With DFT (r2SCAN), we obtain for Mo5As4 (I4/m) (remark: metallic, and in good metals electrons carry most of the heat) a Wiedemann–Franz electronic thermal conductivity at 300 K of 16 W/(m K), a bulk/shear modulus ratio of 1.79, a vl of 5.77 km/s, a sound velocity vT (shear mode) of 3.26 km/s, an average speed of sound of 3.63 km/s, a Debye temperature (ΘD) of 421 K and a κL,min of 1.0 W/(m K).
Calculations on Zr3Ni (P4/mmm) with DFT (r2SCAN) (remark: metallic, and in good metals electrons carry most of the heat) yield an electronic thermal conductivity at 300 K from the Wiedemann–Franz law (PBEsol) of 17 W/(m K), a bulk/shear modulus ratio of 2.53, a vl of 4.96 km/s, a sound velocity vT (shear mode) of 2.53 km/s, an average speed of sound of 2.83 km/s, a Debye temperature (ΘD) of 313 K and a κL,min of 0.77 W/(m K).